Calculated properties

Crystal & System & Functional & Remark & Shortest C-H bond distance [Å] & Largest bonded C–H distance [Å] & C–N bond length [Å] & Δz above the uppermost heavy atom of the adsorbate-free surface [Å] \\
\hline
amorphous InGaZnO4 with 6.9 OH per nm² & C atom (bonded to 3 H and N; one of 6 alike) of intact adsorbed In(NMe2)3, coverage 0.86 per nm² & r2SCAN+rVV10 & one small patch, and a learned potential made the glass; the surface is metastable, as it has a lower form & 1.09 & 1.10 & 1.47 & 0.1 \\